| Formula | Symmetry | Case | Method | Result |
|---|---|---|---|---|
| GeBi2Sb2Te7 | P-3m1 | -1.5% uniaxial strain along [11-20] | LDA | strain energy 1.363 meV/atom; stress along the uniaxial loading direction (positive for tension) -0.948 GPa |
| Na2NiO2 | Immm | -1.5% biaxial strain in the (100) plane | MACE-MPA-0 (machine-learned potential) | strain energy 2.364 meV/atom; average in-plane stress (σxx + σyy)/2 (tensile > 0) -1.915 GPa |
| PoSe2 | R-3m | +1% uniaxial strain along [1-100] | r2SCAN+rVV10 | strain energy 0.562 meV/atom; stress along the uniaxial loading direction (positive for tension) 0.650 GPa |
| COS | R3m | +2% biaxial strain in the (10-10) plane, other dimensions held | r2SCAN+D3(BJ) | strain energy 0.959 meV/atom; average in-plane stress (σxx + σyy)/2 (tensile > 0) 0.336 GPa |
| Pb2SiGe2 | Cm | +2% uniaxial strain along [100] | PBEsol | strain energy 2.380 meV/atom; stress along the uniaxial loading direction (positive for tension) 1.341 GPa |
| CuMnZn6 | P4/mmm | +3% biaxial strain in the (001) plane, other dimensions held | PET-OMat-S (machine-learned potential) | strain energy 14.78 meV/atom; average in-plane stress (σxx + σyy)/2 (tensile > 0) 5.189 GPa |
| RbCl2 | I4/mmm | +1.5% biaxial strain in the (110) plane | PET-MAD-S 1.6 (machine-learned potential) | strain energy 1.479 meV/atom; average in-plane stress (σxx + σyy)/2 (tensile > 0) 0.421 GPa |
| GaIn3N2Sb2 | Pm | +1.2% uniaxial strain along [001] | PBEsol | strain energy 0.838 meV/atom; stress along the uniaxial loading direction (positive for tension) 0.995 GPa |
| Mn3Zn11 | Immm | -1% biaxial strain in the (001) plane | MACE-MPA-0 (machine-learned potential) | strain energy 1.401 meV/atom; average in-plane stress (σxx + σyy)/2 (tensile > 0) -1.531 GPa |
| CaO8P2Ti | C2/m | +2.4% biaxial strain in the (100) plane | SevenNet-l3i5 (machine-learned potential) | strain energy 7.411 meV/atom; average in-plane stress (σxx + σyy)/2 (tensile > 0) 3.710 GPa |
| Ta3Ti2W3 | Immm | -0.8% uniaxial strain along [001] | EAM (force field) | strain energy 0.790 meV/atom; stress along the uniaxial loading direction (positive for tension) -1.869 GPa |
| Sb4Te3 | R-3m | +1.8% shear strain between [11-20] and [0001] | LDA | strain energy 1.410 meV/atom; τ_shear 0.841 GPa |
| FePd6Ni2 | Fmmm | +2.4% biaxial strain in the (001) plane, other dimensions held | PET-OMat-S (machine-learned potential) | strain energy 15.97 meV/atom; average in-plane stress (σxx + σyy)/2 (tensile > 0) 7.293 GPa |
| coesite (SiO2) | C2/c | +1.6% biaxial strain in the (010) plane | Vashishta (force field) | strain energy 1.773 meV/atom; average in-plane stress (σxx + σyy)/2 (tensile > 0) 1.476 GPa |
| Ir2O8TiW | Cmm2 | -0.5% biaxial strain in the (100) plane | PET-OMat-S (machine-learned potential) | strain energy 0.976 meV/atom; average in-plane stress (σxx + σyy)/2 (tensile > 0) -2.735 GPa |
| Ga2Hf3Ni4Sb2Zr | C2 | +2.4% uniaxial strain along [001], other dimensions held | SevenNet-0 (machine-learned potential) | strain energy 5.981 meV/atom; stress along the uniaxial loading direction (positive for tension) 4.203 GPa |